| compound | symmetry | system | functional | remark | result |
|---|---|---|---|---|---|
| Nb6PtGe | Pm-3 | V_Ge⁰, 32-site supercell | r2SCAN | - | average displacement of first-nearest-neighbor atoms away from the defect site 0.083 angstrom; largest atomic shift in the host crystal 0.097 angstrom |
| Ta5W4Mo | P4/mmm | - | HSE06 | - | calculated Eg 0.00 eV |
| 8H-SiC | - | Pd_Si (site 1 of 4), with 3.12% palladium | PBEsol | doubtful: the moment doesn't fit the electron count, so bands are partly filled on this k-mesh | cell spin magnetic moment 0.755 Bohr magnetons; maximum local spin moment 0.216 Bohr magnetons |
| AuAgIn4 | P4/mmm | Cd substituting for Ag, 1 in 4 | r2SCAN | doubtful | substitutional energy 0.22 eV |
| Hf2GeN | P63/mmc | - | HSE06 | doubtful: it includes the strain energy of another functional's geometry | heat of formation -1.14 eV atom⁻¹ |
| Sc3NiZn2 | P4/mmm | (101) slab, film thickness 12.3 Å | HSE06 | - | calculated Eg 0.00 eV |
| Ge3STe2 | P1 | V_Te⁰ (site 1 of 4), pure-element reservoirs, 48-atom supercell | HSE06 | doubtful: it includes the strain energy of another functional's geometry | formation energy 0.95 eV |
| Nb2TiC3 | C2/m | V_Nb⁰ (site 3 of 3), pure-element reservoirs, 36-atom supercell | PET-OMat-S (machine-learned potential) | - | formation energy 5.02 eV |
| SnSSe | P63mc | two-dimensional (2D) nanosheet, 1 ML | r2SCAN+D3(BJ) | doubtful | ionisation energy 6.65 eV |
| La5YSb6 | C2/m | - | PBEsol | - | density of states within about 0.4 eV of the Fermi energy 0.202 states/eV per atom; arithmetic mean of the Voigt and Reuss shear moduli 31.38 GPa; Young's modulus (Voigt–Reuss–Hill average) 79.82 GPa; Poisson's ratio (Voigt–Reuss–Hill average) 0.272; speed of sound (longitudinal, polycrystalline) 3.955 km/s; aggregate shear-wave velocity VS 2.215 km/s |
| Ge3Sb2SeTe5 | Cm | - | HSE06 | doubtful | density of states within about 0.4 eV of the Fermi energy 0.202 states/eV per atom |
| Y8C2SeS3 | C2/m | - | PET-OMAD-S (machine-learned potential) | - | bulk modulus K 74 GPa |
| Ca2V2O7 | C2/m | (110) surface, 5.6 Å film | PBEsol | - | ionisation energy 6.83 eV |
| Rh3Sn4 | - | film with its surfaces parallel to the (100) planes, approx. thickness 12 Å, Ni instead of the outermost Rh | HISS | - | work function Φ 4.15 eV |
| Cs2CdS2 | Ibam | Zn_Cd, 1 in every 6 substituted | r2SCAN+D4 | doubtful: it includes the strain energy of another functional's geometry | substitutional energy -0.24 eV |
| SrRu4Sb12 | Im-3 | Bi_Sb, 1 in every 24 substituted | r2SCAN+D3(BJ)-ATM | - | density of states within about 0.4 eV of the Fermi energy 0.631 states/eV per atom |
| Ta2Si | I4/mcm | Bi substituting for Si, 1 in 8 | r2SCAN-L | - | substitutional energy 5.07 eV |
| V4WRu | P4/mmm | - | r2SCAN | - | heat of formation -0.25 eV atom⁻¹ |
| Lu4PdPt3Si4 | C2 | - | PET-MAD-S 1.6 (machine-learned potential) | - | heat of formation -1.12 eV atom⁻¹ |
| Ca3Au2Zn2Sb4 | P-3m1 | Lu substituting for Ca (12-fold site), 1 in 9 | r2SCAN+SOC | - | density of states within about 0.4 eV of the Fermi energy 0.259 states/eV per atom |
| Al8C3N4 | R-3m | Br substituting for C (4-fold site), 1 in 9 | vdW-DF3-opt1 | doubtful: it includes the strain energy of another functional's geometry | substitutional energy 2.99 eV |
| Ga3AlP2As2 | Cmm2 | - | PBEsol+D3(BJ) | - | calculated largest gap near EF 1.253 eV; calculated E_gap (HOMO-LUMO) 1.253 eV |
| CdHg3STe3 | Amm2 | - | LDA | - | heat of formation -0.21 eV atom⁻¹ |
| Al2BAs3 | Imm2 | (010) surface, 17.1 Å film | LDA | - | E_vac − E_CBM 4.20 eV |